(0001)-oriented wurtzite-phase ZnO, surface-hydroxylated to 5.6 bridging OH groups/nm², surface Zn atom (bonded to 4 O; 1.3 Å below the adsorbate-free surface's top heavy atom; one of 3 alike) beside the adsorbed product of the step O-H* + InEt3 → O-InEt2* + C2H6, areal coverage of 0.92 per square nanometer / PBEsol ΔSCF on r2SCAN+rVV10 geometries (remark: its lab check passed, but had no case like this; the slab has an unscreened polarization field; the slab's own field lowers the top's lines by roughly 0.2 eV against the substrate's; the product may have lower forms) / core-level Zn 2p3/2 binding-energy shift (relative to the substrate's own line) 0.48 eV